{"compound": "CuAlTeS", "space_group": "Cc", "method": "B3LYP", "net magnetic moment μ [μB per atom]": 0.0}
{"compound": "Ta7Rh21Pt12", "space_group": "P-6m2", "method": "PBEsol", "V/N [A^3/atom]": 14}
{"compound": "Na2AuAs", "space_group": "Cmcm", "method": "HSE06", "computed band gap [eV]": 0.8}
{"compound": "KZr2N3", "space_group": "P-3m1", "method": "r²SCAN", "net magnetic moment μ [μB per atom]": 0.0}
{"compound": "monoclinic SrSn3(PO4)4", "space_group": "No. 4", "method": "PBEsol", "shear modulus [GPa]": 38, "E-modulus [GPa]": 92}
{"compound": "hexagonal Ba3Te2O9", "space_group": "No. 194", "system": "ion: Cu, by: interstitial, directions: 1", "method": "r²SCAN (on a learned potential's structures, which DFT didn't relax again where its forces were small, with any size correction from that potential's own relaxations)", "remark": "here with no correction for the supercell's size", "lowest energy barrier for long-range migration of interstitial Cu [eV]": 2.06}
{"compound": "rhombohedral NbW2S5Cl", "space_group": "No. 160", "method": "the study of doping limits (r²SCAN+rVV10, against HSE06's band edges)", "CBM energy minus n-type Fermi-level pinning energy [eV]": 0.87}
{"compound": "full-Heusler Fe2NbGa", "space_group": "No. 225", "method": "r²SCAN+rVV10", "V/N [A^3/atom]": 13}
{"compound": "BaSr(TeO3)2", "space_group": "P21", "system": "(001) surface", "method": "r²SCAN+rVV10", "depth of the valence band maximum below the vacuum level in semilocal DFT [eV]": 5.59, "EA (semi-local DFT) [eV]": 1.49}
{"compound": "tetragonal Pd5PbSb", "space_group": "No. 139", "method": "LDA", "net magnetic moment μ [μB per atom]": 0.0}
{"compound": "NaInSe2", "space_group": "R-3m", "system": "(10-14) surface", "method": "r²SCAN", "ionization potential [eV]": 5.4}
{"compound": "trigonal HfZr2C3", "space_group": "No. 164", "method": "r²SCAN", "net magnetic moment μ [μB per atom]": 0.0}